Zr₂HfNbO₈ (I4̄2m); PBE (remark: doubtful: the cell and its end members may not have kept one structure); mixing energy relative to ZrNbO₄ and ZrHfO₄ in the P4̄m2 structure: 4.987 meV atom⁻¹